Calculated properties

Task: estimate the DFT-r2SCAN result for an O atom (bonded to 3 Ga; 2.70 Å from the defect) at an O vacancy holding one H (charge -1; as H on metal; the missing O was bonded to 3 Ga; nearest metals Ga at 1.7 Å, Ga at 1.9 Å, Ga at 2.1 Å, Ga at 3.1 Å and Ga at 3.3 Å) in am-Ga$_{2}$O$_{3}$ (remark: such values missed their lab check; a learned potential made the glass; metals trap two of the electrons; includes a lasting rearrangement of the glass).
Answer: nuclear quadrupole coupling constant C_Q of ¹⁷O 6.00 MHz and EFG tensor asymmetry 0.43

Task: estimate the DFT-PBEsol result for the band of the bend of CH bonded to two C and Ru (the 5th highest in wavenumber of 6 such; 2 modes per cell) at the reacting site after the step RuCp2 → Ru(C5H5)* + C5H5* on clean (110) surface of tungsten (cell area 1.1 nm²) (remark: not checked against measurements; the product may have lower forms).
Answer: infrared band strength per cell for out-of-plane polarisation 0.1 km/mol

Task: estimate the rev-vdW-DF2 result for the reaction Hf(cyclo[C(CH2)CHCHCHCH])* → Hf* + cyclo[C(CH2)CHCHCHCH]* on Si-terminated HfSi(210) (axes b < c < a) (remark: this method puts whole depositions too far uphill).
Answer: reaction energy with each species adsorbed separately 1.70 eV

Task: estimate the harmonic transition-state theory on RPBE//rev-vdW-DF2 result for SiH$_{3}$Cl* → SiH$_{3}$* + Cl* on O-precovered, Si-terminated tetragonal WSi$_{2}$(112) (12.9 O/nm²) (surface cell area 1.24 nm²) (remark: the surface itself rearranges; may include a further rebuilding of the surface).
Answer: log10 of the reverse rate coefficient in s⁻¹ per surface site at 300 °C, for unit coverages of the reacting species -5.1 and decadic logarithm of the reactive sticking coefficient at 300 °C in the absence of blocking by the layer -22.5

Q: What does HSE06-D3(BJ)//r2SCAN+rVV10 with a ωB97M-V cluster correction give for the etch step (*Ge)GeH3 → *GeH + GeH2(g) (GeH2 leaving; once the site has reacted with 2 H2) on H-Ge(111) surface with each top Ge atom singly terminated (1.25 nm² surface cell) (remark: r2SCAN+rVV10 missed its lab check on barriers; a lower path may exist; the products lie above the transition state; the saddle covers only part of the step)?
A: The kinetic barrier is 1.75 eV and the maximum energy increase from any state to any later state along the reaction path, counting desorption is 1.78 eV.

Q: What does r2SCAN+rVV10 give for one H2 molecule in La$_{2}$Si$_{2}$O$_{7}$ in non-crystalline form (at one cell's bottleneck, in a ring of 2 La, 3 Si and 5 O atoms, centred 0.85 Å from the nearest atom of the undisturbed glass, closest contact H to O 2.03 Å) (remark: a learned potential made the glass; bonds of the glass change)?
A: The jump length across the barrier is 3.4 Å, the maximum net displacement of a glass atom in the jump over the barrier is 2.1 Å, the barrier height of that single hop above the higher of its two minima, at coarser numerical settings is 0.27 eV and the single-jump E$_{a}$ from the more stable side (coarser settings) is 1.10 eV.

Task: estimate the r2SCAN molecular dynamics result for one impact of a neutral 50 eV Ar atom on SiO$_{2}$ α-quartz (0001) with 9.7 geminal Si–OH per nm², following replacement of 6.3 OH per nm² with Cl (incidence along the normal, b = 1.97 Å to Cl at height 2.7 Å above the top and b = 1.32 Å to H at height 1.7 Å above the top, aimed 0.1 Å from the highest Si atom, slab at 0 K, depths referenced to the host's highest atom, positive below, negative above) (remark: the total energy wasn't well conserved; one trajectory, not a mean).
Answer: ΔPE at 493.9 fs 11.14 eV and ΔPE at 534.7 fs 10.44 eV

Q: What does optB88-vdW on rev-vdW-DF2 geometries give for an ordered monolayer of the thiol C2H6S (R-SH → RS* + H*, R = ethyl, H* on a surface anion) on unfunctionalized GaN(10$\bar{1}$0) (surface density 2.43 molecules per nm², 2 in each cell) (remark: this kind of calculation missed its lab check; such changes were mostly too negative)?
A: The work function change upon coating (vacuum level shift, no band bending) is -0.75 eV.

Task: estimate the r2SCAN on HSE06 geometries result for Mg$_{\mathrm{Al}}$–Si$_{\mathrm{Al}}$ in theta-alumina (C2/m) (charge +1, spin 1/2, on the Al site with 4 O at a mean 1.77 Å and the Al site with 6 O at a mean 1.93 Å, about C1 symmetry, nucleus: Al with 4 O at 1.73 to 1.83 Å, 1.83 Å from the atom with the most spin) (remark: HSE06, which gave the structure, may spread the hole too far).
Answer: quadrupole coupling constant C$_{Q}$(²⁷Al) 9.14 MHz and site spin magnetisation (Voronoi-cell integration) -0.005 electrons

Q: What does HSE06 (partly with r2SCAN force constants) + T-matrix and Boltzmann transport give for B$_{\mathrm{O}}$ in c-indium oxide (1E20 defects/cm3 of charge +5, B shifted off its lattice site (interstitial-like, adjacent vacancy), phonon scattering by carriers not included) (remark: the same calculation in r2SCAN missed its lab check on dopants that give free carriers; the defect's scattering is probably a little low)?
A: The lattice thermal conductivity κ$_{L}$ at 300 K including only the force-constant perturbation of the defect is 8.39 W m⁻¹ K⁻¹.

Task: estimate the PBEsol on HSE06 geometries result for Fe$_{\mathrm{i}}$ in zinc-blende gallium arsenide (F$\bar{4}$3m) (charge +1, spin 3/2, about C3v symmetry, nucleus: Ga with 4 As at 2.39 to 2.50 Å and 1 Fe at 2.62 Å, 2.62 Å from the atom with the most spin).
Answer: site spin magnetisation (Voronoi-cell integration) 0.005 electrons

Q: What does r2SCAN on HSE06 geometries give for Ag on Zn's site next to Na on Zn's site in wurtzite ZnO (P63mc) (charge -1, spin 1/2, about Cs symmetry, nucleus: O with 3 Zn at 1.93 to 1.97 Å and 1 Ag at 2.12 Å, 2.12 Å from the atom with the most spin) (remark: sensitive to the k-mesh)?
A: The ¹⁷O quadrupole coupling constant is -1.13 MHz and the site spin magnetisation (Voronoi-cell integration) is 0.086 electrons.

Task: estimate the HISS result for interstitial H near the interfaces of Hf$_{0.5}$Zr$_{0.5}$O$_{2}$ over SiO$_{2}$ on Si(001) (first SiO$_{2}$/Hf$_{0.5}$Zr$_{0.5}$O$_{2}$ interface (no. 2), 1.7 Å into the amorphous SiO$_{2}$, 1 O bonding in the +1 charge state, 2 Hf bonding in the -1 charge state) (remark: one site in one model; its depth differs with its charge; the same calculation in HSE06 missed its lab check).
Answer: effective correlation energy U_eff at charge state 0 -4.57 eV

Task: estimate the RPBE result for silicon carbide (F$\bar{4}$3m) (pure shear stress on the (110) plane in the [1$\bar{1}$0] direction).
Answer: true stress in shear at 1.4% strain 1.78 GPa, true stress in shear at 3.5% strain 4.43 GPa, true stress in shear at 7% strain 8.73 GPa, true stress in shear at 10.5% strain 12.8 GPa, true stress in shear at 14% strain 16.5 GPa and true stress in shear at 17.5% strain 19.9 GPa

Task: estimate the LC-ωPBE-D3(BJ)/SMD//B3LYP-D4 result for the aqueous cleavage of the Si-Si bond of Si(OH)3-SiH2OH (a cluster model of silicon) by F⁻ (3 further explicit waters, etchant at 1 mol/L, associative path) (remark: this method missed its lab check).
Answer: G$_{rel}$ of the 1st intermediate (adduct, T = 25 °C, referenced to separated reactants) 27.5 kJ mol⁻¹

Q: What does harmonic transition-state theory on RPBE//rev-vdW-DF2 give for the reaction SiHBr3* → SiBr3* + H* on Si/Ti-terminated C54-TiSi2(131) (axes a < b < c) (remark: it probably has a faster way to split)?
A: The 200 °C forward rate constant, log10(k/s⁻¹) is 12.9, the 300 °C forward rate constant, log10(k/s⁻¹) is 13.0, the 400 °C forward rate constant, log10(k/s⁻¹) is 13.0, the log10 of the reverse rate coefficient in s⁻¹ per surface site at 300 °C, for unit coverages of the reacting species is 2.4 and the log10 γ at 300 °C, γ = reaction probability per gas-surface collision is -2.4.

Q: What does LAK ΔSCF on r2SCAN geometries give for an O atom (neighbours Ga at 1.86 Å (which has 4 O), Ga at 1.87 Å (5 O), Ga at 1.91 Å (4 O); 3.06 Å from the defect) at an O vacancy (charge +2; the missing O was bonded to 2 Ga; nearest metals Ga at 1.9 Å, Ga at 2.7 Å, Ga at 2.8 Å, In at 2.8 Å and Ga at 3.1 Å) in In-Ga-O in the amorphous phase (In:Ga at. ratio 1:2) (remark: not checked against measurements; a learned potential made the glass; without the cell's charged background, about 0.2 eV higher per unit of positive charge)?
A: The O 1s BE shift vs. mean O BE of the defect-free film is 0.55 eV.

Task: estimate the PBEsol ΔSCF on r2SCAN+rVV10 geometries result for an N atom (bonded to 2 H and C, and to Al of the surface) of intact adsorbed EtNH2 on clean (110)-oriented NiAl surface (1.08 nm⁻² coverage) (remark: its lab check passed, but had no case like this).
Answer: BE(N 1s) relative to the Fermi edge with single-line experimental calibration 400.23 eV

Q: What does RPBE on r2SCAN geometries give for cobalt diffusion via vacancies in AlSc (Pm$\bar{3}$m) (occupying the Sc lattice site, associated with a missing Sc atom) (remark: not checked against measurements; the whole cell distorts, so it may depend on the cell's size; may not be converged with the cell's size)?
A: The solute–vacancy binding energy (positive = attractive) is 0.12 eV.

Task: estimate the PBE0-D3(BJ)//ωB97X-D3(BJ) result for the gas-phase protolysis TaH2(CH3O)Cp2 + CH3OH → TaH(CH3O)2Cp2 + H2 (remark: the same calculation in ωB97M-V missed its lab check on transition metals' reaction enthalpies).
Answer: ΔH$_{r}$(T = 298 K) -40.5 kJ mol⁻¹

Q: What does PW6B95-D3(BJ)//ωB97X-D3(BJ) give for the product complex of the gas-phase protolysis Rh(hfac)(CO)2 + CH3CH(CH3)OH → Rh(CH3CH(CH3)O)(CO)2 + Hhfac (singlet; Hhfac: hexafluoroacetylacetone (enol), hfac: hexafluoroacetylacetonate) (remark: not checked against measurements)?
A: The enthalpy at 298 K with respect to the infinitely separated reactants is 103.4 kJ mol⁻¹.

Q: What does DFT-HSE06 give for a Si dangling bond (backed by two O and one Si) near the interface of SiO2 on Si0.75Ge0.25(110) strained to Si (1.4 Å into the amorphous SiO2 from interface 1, total charge 0, reaction: Si-F + H2O → Si-OH + HF) (remark: one path at one site in one model; an end point may not be fully relaxed; the path dips below its start; the reactants have a lower arrangement; not checked against measurements)?
A: The initial-state energy relative to the isolated neutral passivated site and gas-phase H$_{2}$O is 0.79 eV.

Q: What does DFT-r2SCAN give for an isolated [001] wire in vacuum, 0.49 nm in diameter, of ditantalum silicide (I4/mcm) (6 atoms/cell, cell formula Ta$_{4}$Si$_{2}$) (remark: not checked against measurements; magnetic here, unlike the bulk, perhaps spuriously)?
A: The formation energy per atom relative to the parent bulk crystal at 0 K is 2.530 eV per atom and the energy relative to bulk, normalised to the nominal surface area (T = 0 K) is 3.11 J/m2.

Q: What does r2SCAN+rVV10 give for the reaction Br* + H* → HBr(g) (recombinative desorption) at the two atoms of one dimer (C-Br and C-H) on diamond(001)-2×1 with H on all other surface sites (1.01 nm² surface cell) (remark: the saddle covers only part of the step; the saddle may be that of another motion; the surface rearranged as it relaxed)?
A: The q$_{Bader}$ of the reacting H atom at the TS is 0.19 e and the q$_{Bader}$ of the reacting Br atom at the TS is -0.29 e.

Q: What does r2SCAN+rVV10 give for antipolar orthorhombic (Pbca) ZrO2 with Be on 3.12% of the cation sites and compensating vacancies on 1.56% of the O sites (clamped to the polar phase's (111) plane at +2% biaxial strain, in its own lowest orientation, one quasi-random Zr31BeO63 cell)?
A: The cell volume normalised by the number of cation sites is 34.66 Å³ and the σ$_{∥}$ (mean in-plane stress, tensile positive) is 8.1 GPa.

Q: What does r2SCAN+rVV10 give for the band of the antisymmetric C-H stretch of CH3 bonded to N (2 modes per cell) at the reacting site after the step SiMe3* → SiMe2* + Me* (earlier: SiMe3(NMe2) dissociates at its bond to NMe2) on clean (0001) surface of ruthenium (cell area 1.0 nm²) (remark: such values missed their lab check in r2SCAN+rVV10; the product may have lower forms)?
A: The harmonic vibrational frequency of the band's lowest mode is 3012 1/cm and the harmonic wavenumber of the highest mode in the band is 3023 1/cm.

Q: What does HSE06 ΔSCF on r2SCAN+rVV10 geometries give for a surface O atom (bonded to 2 Hf, and to Hf of the adsorbate; 0.2 Å below the adsorbate-free surface's top heavy atom) beside the adsorbed product of the step O-H* + (O)2Hf(NMe2)2* → (O)3Hf(NMe2)* + HNMe2 (earlier: Hf(NMe2)4 binds at O-H and loses NMe2 as HNMe2, then the grafted group loses NMe2 as HNMe2 to another O-H) on hydroxylated m-HfO$_{2}$(001) slab with 7.6 bridge-bonded OH per nm² of surface (0.95 nm⁻² coverage) (remark: its lab check passed, but had no case like this; the product may have lower forms)?
A: The BE(O 1s) relative to E$_{vac}$ of the surface prior to adsorption (single-line experimental calibration) is 535.51 eV and the O 1s core-level shift with respect to the substrate line is 0.20 eV.

Task: estimate the LAK on r2SCAN geometries result for a Zn atom (bonded to 4 O at 1.94 to 2.05 Å) (the lower in coupling of 2 such) in amorphous In-Zn oxide (In:Zn = 1:2) (defect-free, quenched sample 5) (remark: such values missed their lab check; a learned potential made the glass).
Answer: ⁶⁷Zn NMR quadrupolar coupling parameter C_Q -20.4 MHz

Task: estimate the r2SCAN+rVV10 result for a C atom (in C5H7O2; bonded to O and 2 C; one of 2 alike) of reacted acetylacetone (enol) (split into C5H7O2 (on La) and H (on O)) on bare h-La$_{2}$O$_{3}$(0001) (0.83 nm⁻² coverage) (remark: other products may be lower).
Answer: bonded C–O distance 1.27 Å, min. C-C bond distance 1.41 Å, longest C–C bond length 1.50 Å and perpendicular height above the outermost heavy atom of the adsorbate-free substrate 2.2 Å

Q: What does r2SCAN with HSE06 band edges give for Re$_{\mathrm{Al}}$ in ordered In$_{0.25}$Al$_{0.75}$P (P$\bar{4}$3m) (chemically ordered alloy)?
A: The most positive thermodynamically stable charge state is 2 e and the lowest stable defect charge state is -1 e.

Task: estimate the CCSD(T)//ωB97X-D3(BJ) result for the gas-phase dissociative electron attachment e⁻ + InMe2(nBu) → InMe(nBu) + CH3⁻ (remark: not checked against measurements).
Answer: 0 K thermochemical threshold energy 2.68 eV

Task: estimate the DFT-r2SCAN result for Te diffusion along the coincidence interface of Rh(111) with Al-terminated α-Al2O3(0001) (matched at 3:1 surface cells, rotated by 30°, Al2O3 strained by -2.2% and -2.2%) (remark: this method missed its lab check; an idealized interface; the cell's two interfaces act on each other across the thin layer).
Answer: substitutional tellurium energy relative to the most stable tellurium state there 0.48 eV and energy of the Te_Rh–V_Rh pair relative to the most stable Te state there 0.00 eV